When O_As in BeSiAsP (I2_12_12_1, No. 24) (at the chemical potential limit most favorable to the defect) is calculated with r²SCAN with HSE06 band edges, the E_f(q = +1, E_F = E_VBM) is 2.41 eV, the E_f(q = 0, E_F = E_VBM) is 3.40 eV and the E_f(q = -1, E_F = E_VBM) is 4.54 eV.
We ran r²SCAN with HSE06 band edges on Li_i in gamma-tellurium(IV) oxide (at the chemical potential limit most favorable to the defect) (remark: further charges may be stable) and found that its E_f(q = +1, E_F = E_VBM) is -1.33 eV and its E_f(q = 0, E_F = E_VBM) is 2.00 eV.